| Crystal | Space group | Case | Functional | Remark | Result |
|---|---|---|---|---|---|
| PbSi3C2Ge2 | Cmm2 | - | GFN1-xTB (tight binding) | - | density of states within about 0.2 eV of the Fermi level 0.253 states/eV per atom; shear modulus (Hill average) 47.36 GPa; Young's modulus (Hill average) 123.5 GPa; Poisson's ratio (Hill average) 0.304; longitudinal speed of sound in a polycrystal 5.512 km/s; transverse speed of sound in a polycrystal 2.925 km/s |
| Pt3S2Se4 | C2/m | ordered C2/m structure with 50% unlike-atom pairs | optB88-vdW | doubtful | density of states within about 0.2 eV of the Fermi level 0.162 states/eV per atom |
| β-elemental tin | - | (110) in-plane biaxial strain of +0.5% | r2SCAN+D3(BJ) | - | density of states within about 0.2 eV of the Fermi level 0.438 states/eV per atom; mean Fermi velocity 13.44 10⁵ m/s |
| BaPbNb2O6 | P4mm | - | DFT-PBE | - | density of states within about 0.2 eV of the Fermi level 0.288 states/eV per atom |
| SnTh2 | I4/mcm | in the Th2Ge lattice | WC | - | density of states within about 0.2 eV of the Fermi level 0.885 states/eV per atom |
| Cd2SnSeTe2 | P-3m1 | - | DFT-r2SCAN | - | density of states within about 0.2 eV of the Fermi level 0.146 states/eV per atom |
| CaF2-type nickel disilicide | - | - | WC | - | density of states within about 0.2 eV of the Fermi level 0.293 states/eV per atom; mean Fermi velocity 6.659 10⁵ m/s |
| NbTiO4 | Cmmm | +3% [001] uniaxial strain | DFT-PBEsol | - | density of states within about 0.2 eV of the Fermi level 0.653 states/eV per atom |
| InBNSb | P3m1 | +2.4% biaxial strain in the (0001) plane | vdW-DF-C09 | - | density of states within about 0.2 eV of the Fermi level 0.134 states/eV per atom; energy relative to the unstrained cell 13.22 meV/atom; mean in-plane stress, positive in tension 4.697 GPa |
| Zn2AuHf3 | P-3m1 | - | DFT-PBE | - | density of states within about 0.2 eV of the Fermi level 0.951 states/eV per atom |
| cubic lanthanum titanium trioxide | - | - | DFT-r2SCAN | - | density of states within about 0.2 eV of the Fermi level 0.414 states/eV per atom |
| Al2CoTa | I4/mmm | - | DFT-PBE | not the ground state | density of states within about 0.2 eV of the Fermi level 0.985 states/eV per atom; mean Fermi velocity 2.729 10⁵ m/s; spin polarisation near the Fermi level -17.18 %; largest spin moment on one atom 0.398 μB |